DFT results

a mean-field microkinetic model on rev-vdW-DF2 (worse than guessing on published processes) gives thermal ALD of molybdenum on Mo(110) with MoO₂Cl₂ as the precursor and 1,3-cyclohexadiene as the co-reactant (doses: 10 Pa for 2 s then 100 Pa for 10 s, with 5 s purges, chd: 1,3-cyclohexadiene) (remark: this model missed its lab check; saturation is unsure, as dense layers rebuild the surface; no growth of Mo, with solid MoO2 favoured; that may be false, as this functional puts deposition too far uphill) a net Mo growth per cycle (300 °C) of 0.00 atoms/nm² and a net Mo growth per cycle (400 °C) of 0.00 atoms/nm².